DFT results

With r2SCAN+U, we obtain for MgMnO(AsO4) (P212121) a mean Bader basin volume (Mg) of 5.7 Å³, a mean Bader basin volume (Mn) of 8.1 Å³, a mean Bader basin volume (As) of 7.6 Å³ and a mean Bader basin volume (O) of 16.1 Å³. With r2SCAN meta-GGA, we obtain for Eu3BiHf4O14 (R-3m) a mean Bader charge (Eu) of 2.11 e, a mean Bader charge (Bi) of 2.02 e, a mean Bader charge (Hf) of 2.72 e and a mean Bader charge (O) of -1.37 e. Calculations on Ac2C2I (C2/c) with r2SCAN+rVV10 yield an absorption of a small sphere in water (400 to 700 nm) of 28 μm²/μm³ and an absorption of a small sphere in water (700 to 1350 nm) of 6.2 μm²/μm³. With r2SCAN meta-GGA, we obtain for LiZnP3O9 (P212121) a distance to the next valence band of 0.00 eV. With r2SCAN+rVV10, we obtain for C4H2N2O4 (P212121) a distance to the next valence band of 0.00 eV. With r2SCAN+rVV10, we obtain for MgAl2Se4 (R-3m) a shear modulus of 20.2 GPa, a Young's modulus of 51.1 GPa, a Poisson ratio of 0.27, a density of 3.90 g/cm³, a hydrostatic bulk modulus of 33.5 GPa and a universal anisotropy index of 1.6. Calculations on Ag3TiTe4 (P-43m) with r2SCAN+rVV10 yield a reflectance (450 nm) of 22 %, a reflectance (550 nm) of 34 %, a reflectance (633 nm) of 30 % and a reflectance (650 nm) of 29 %. With r2SCAN meta-GGA, we obtain for Y2AgSn (P21/m) a net moment of 0.22 μB/atom.